Calculated properties

## Bi4SSb2Te8 in C2/m, 2D sheet, 2L
r2SCAN results
theoretical band gap: 0.72 eV

## Ba2O6TiZr in Fm-3m
r2SCAN results
lattice constant a: 8.195 Å

## InSb3S6 in Cm, neutral S-on-Sb antisite (site 2 of 3), 30-atom cell, from the pure elements
PBE+D3(BJ) results
formation energy: 1.54 eV

## BaCaO12Sr2Zr4 in Imm2
HSE06 results
remark: doubtful: it includes the strain energy of another functional's geometry
energy of mixing from BaSrZr2O6 and CaSrZr2O6 in the Amm2 structure: 3.202 meV/atom

## beta-brass (CuZn) in Pm-3m, (110)-oriented surface, film thickness 10.5 Å
revPBE+D3(BJ) results
density of states within about 0.2 eV of the Fermi level: 0.361 states/eV per atom

## HfO2 in P42/nmc, (100) surface, 7.1 Å film
PBEsol results
electron affinity: 2.03 eV
observed: HfO2 (phase not stated): electron affinity = 2.7 eV

## PtS4Te4Zr3 in Pm, neutral zirconium-site vacancy (V_{Zr}) (site 2 of 3), 24-atom host supercell
rVV10 results
density of states within about 0.4 eV of the Fermi level: 0.321 states/eV per atom

## (110)-oriented fcc caesium surface, film thickness 16.1 Å
r2SCAN results
theoretical band gap: 0.00 eV
observed: bulk Cs (bcc, Im-3m): band gap = 0 eV (a metal, no gap)

## ordered Ge0.8Si0.2 in Imma, neutral silicon-site vacancy (V_{Si}), silicon-rich, 30 atoms/cell
RPBE results
remark: doubtful: it includes the strain energy of another functional's geometry
formation energy: 2.20 eV

## RuIrO4 in Cmmm, neutral Ru-on-Ir antisite, under -1.5% of biaxial strain in the (100) plane ({110} on the underlying tetragonal axes), 24-atom cell
SCAN results
density of states within about 0.4 eV of the Fermi level: 0.455 states/eV per atom

## Nb2S5Se3Sn2 in Cm
rev-vdW-DF2 results
remark: doubtful: the average over energy may be far from the value at the Fermi level itself, and can even change the other way
density of states within about 0.4 eV of the Fermi level: 0.367 states/eV per atom

## HgNa4P2 in R-3m, selenium substitutional on phosphorus (Se_{P}), 1/8 substitution
PBEsol results
substitution energy: -0.67 eV

## Cl6LuY in C2, 2D sheet, 3L
PBE+D3(BJ) results
ionization potential: 8.16 eV

## ordered Mg0.5Zn0.5 in C2/m
PBE results
shortest distance between two atoms: 2.690 Å

## AlAsInP in Pmm2, silicon substitutional on phosphorus (Si_{P}), 1/8 substitution
PBE results
remark: doubtful: it includes the strain energy of another functional's geometry
substitution energy: 1.95 eV

## Co2Fe4MnPt in P4/mmm
PET-OMat-S (machine-learned potential) results
formation energy: 0.00 eV/atom

## ZnSiN2 (zinc silicon nitride) in R3m, (11-20)-oriented surface, film thickness 9.3 Å
PBE0@PBE results
ionization potential: 6.80 eV

## (010)-oriented ordered Hf0.5Zr0.5N surface in C2/m, film thickness 4.8 Å
PBE results
work function: 3.71 eV

## BiSb (bismuth antimonide) in P21/m, (010)-oriented surface, film thickness 13.4 Å
PBE results
mean distance to the nearest neighbour: 2.945 Å
distance between the film's outermost nuclei: 11.45 Å
shortest distance between two atoms: 2.868 Å

## rock-salt caesium chloride in Fm-3m
HSE06 results
theoretical widest gap near the Fermi level: 6.096 eV
theoretical gap between filled and empty levels: 6.096 eV
observed: CsCl (Pm-3m): band gap = 8.3 eV

## D023 hafnium trialuminide in I4/mmm
PBE results
density of states within about 0.2 eV of the Fermi level: 0.293 states/eV per atom

## GaBP2 in P-4m2, (100) surface, 15.8 Å film
MACE-MPA-0 (machine-learned potential) results
surface energy: 0.69 J/m2

## Ga4SSeTe2, 2D sheet
PBE+D3(BJ) results
remark: doubtful
electron affinity: 4.19 eV

## RbAlO2 (rubidium aluminate) in Pna21, (010)-oriented surface, film thickness 8.0 Å
HSE06@PBE results
electron affinity: 1.54 eV